crystal	space group	case	functional	remark	result
Nb5C2	P-1	neutral Nb vacancy (site 2 of 3), 28-atom cell	HSE03	-	density of states within about 0.4 eV of the Fermi level 0.534 states/eV per atom
IrRuPt8Ni2Si8	Pm	-	HISS+SOC	-	density of states within about 0.4 eV of the Fermi level 0.299 states/eV per atom
Zn2Ag7Ca3	C2/m	neutral Ag antisite on the Ca site (20-fold site), 36-atom simulation cell	PBEsol	-	density of states within about 0.4 eV of the Fermi level 0.448 states/eV per atom
Ni2MnPt6Fe3	C2/m	-	HLE17	not the ground state	density of states within about 0.4 eV of the Fermi level 0.718 states/eV per atom; spin polarisation near the Fermi level -62.96 %; largest spin moment on one atom 4.203 μB